Simulation summary

Formula, Symmetry, Case, Method, γ_surf [J/m^2]
NaFe2GeN, Cmcm, (112) surface, r²SCAN, 1.01